{"compound": "adsorbed CH3N(CH2)CH2CH2N(CH3)CH3 on Co/Si-terminated CoSi2(110)", "method": "RPBE//rev-vdW-DF2", "remark": "the same calculation in rev-vdW-DF2 missed its lab check", "E_f [CH4(g)/NH3(g)/H2(g) reference] [eV]": 7.68}
{"compound": "polar Pca2₁ HfO2 containing Ca on 6.25% of cation sites together with compensating O-site vacancies on 3.12% of O sites", "system": "(111) layer under equibiaxial strain of 0%, one Hf30Ca2O62 special quasi-random cell, domain-wall-free switching through Pbcm with oxygen displaced across the cation layers", "method": "DFT-PBEsol", "remark": "the same calculation in r2SCAN+rVV10 missed its lab check; real films switch at far lower fields", "intrinsic switching field from the maximum slope of the energy path, forward [MV/cm]": 20.0, "backward intrinsic coercive field (maximum-slope estimate from the switching path) [MV/cm]": 19.2}